Task: estimate the PBE0-D3(BJ) on r2SCAN+rVV10 geometries result for one N2 molecule in amorphous Ta2O5 (at one cell's bottleneck, in a ring of 5 Ta and 5 O atoms, centred 1.58 Å from the nearest atom of the undisturbed glass, closest contact N to O 2.21 Å) (remark: not checked against measurements; a learned potential made the glass; bonds of the glass change).
Answer: barrier to permeation (highest point of the easiest path through the glass, relative to the free gas) 4.00 eV and barrier to diffusion (highest point of the easiest path through the glass, relative to the lowest site) 3.32 eV

Q: What does transition-state theory on rev-vdW-DF2//r2SCAN+rVV10 (no better than guessing on published processes) give for the initial uptake of HfCl4 after the inhibitor bis(dimethylamino)dimethylsilane (100 Pa; a layer with a one-molecule gap in each cell wherever it stays, which leaves SiOCH with none) on bare Cu(111) versus methylated amorphous SiO2 (a model of SiOCH), with 2.8 Si-CH3 and 1.4 OH per nm² (precursor at 10 Pa) (remark: this method missed its lab check on sticking probabilities; first steps on ideal surfaces, not a film's selectivity; one patch of a glass that a learned potential made; the limits are for a further step that takes 1 s or no time; the slab may have a lower form; this approach missed its lab check on selectivity)?
A: The lower limit of log10 of the uptake rate on Cu(111) over that on SiOCH (150 °C) is -7.3, the lower limit of log10 of the uptake rate on Cu(111) over that on SiOCH (250 °C) is -8.1, the lower limit of log10 of the uptake rate on Cu(111) over that on SiOCH (350 °C) is -8.7, the upper limit of log10 of the uptake rate on Cu(111) over that on SiOCH (150 °C) is 1.5, the upper limit of log10 of the uptake rate on Cu(111) over that on SiOCH (250 °C) is 2.0 and the upper limit of log10 of the uptake rate on Cu(111) over that on SiOCH (350 °C) is 2.3.

Q: What does DFT (r2SCAN) give for a Ga atom (bonded to 4 O; 3.83 Å from the defect) at interstitial H (charge -1; as H on metal; nearest metals In at 1.9 Å, In at 2.0 Å, Zn at 2.2 Å, Ga at 3.2 Å and Zn at 3.3 Å) in underdense amorphous InGaZnO4 of density 5.53 g/cm³ (remark: such values missed their lab check; a learned potential made the glass; usually not the lowest form at this charge)?
A: The quadrupole coupling C_Q of ⁷¹Ga is -12.3 MHz and the field-gradient asymmetry η is 0.39.

Task: estimate the r2SCAN on HSE06 geometries result for platinum at an interstitial site (Pt_i) in β-trisilicon tetranitride (charge +1, spin 1/2, about Ci symmetry, nucleus: N with 3 Si at 1.74 to 1.75 Å, 2.67 Å from the atom with the most spin, mean of 2 alike) (remark: in a test radical the isotropic part was over 25% off the all-electron value).
Answer: isotropic ¹⁴N hyperfine coupling a -1.92 MHz and axial ¹⁴N hyperfine coupling b (A∥ = a + 2b) -0.28 MHz

Q: What does transition-state theory on rev-vdW-DF2//r2SCAN+rVV10 give for bis(ethylcyclopentadienyl)ruthenium adsorbed on a full inhibitor layer of (dimethylamino)trimethylsilane (bound by SiMe3(NMe2) + H* → SiC3H9* + C2H7N; 3.4 per nm²), less one molecule per cell, on OH- and H-passivated Si(100)-(2×1) with one of each on every dimer and the OH groups lined up on a single side of the row (1.18 nm² supercell, gas pressure 10 Pa) (remark: not checked against measurements; with estimated vibrations)?
A: The log10 of the equilibrium fractional coverage by the intact molecule, ignoring reactions (250 °C) is -6.7.

Q: What does PBEsol on r2SCAN geometries give for Sc substituting for Ti at the unstable stacking fault for 1/2[1-10] slip on (110) in TiN (titanium mononitride) (Fm-3m, No. 225) (remark: not checked against measurements)?
A: The segregation energy (on the site nearest the fault plane, negative if bound) is 0.176 eV and the segregation energy (on the lowest site near the fault, negative if bound) is 0.038 eV.

Q: What does ωB97M-V//r2SCAN+rVV10 give for (cyclopentadienyl)tris(dimethylamido)hafnium adsorbed on a full inhibitor layer of (dimethylamino)trimethylsilane (bound by SiMe3(NMe2) + H* → SiC3H9* + C2H7N; 2.8 per nm²), less one molecule per cell, on amorphous SiO2 surface bearing 4.1 OH groups per nm² (1.45 nm² supercell) (remark: not checked against measurements; one patch of a glass that a learned potential made; the slab has a lower form)?
A: The molecular adsorption energy (negative if bound) is -0.85 eV.

Task: estimate the ωB97M-V//r2SCAN+rVV10 result for SiH2(NMe2)2 adsorbed on a free monolayer of MoS2 (molecular adsorbate, areal density 0.72 nm⁻²) (remark: not checked against measurements).
Answer: adsorption energy (negative if bound) -0.58 eV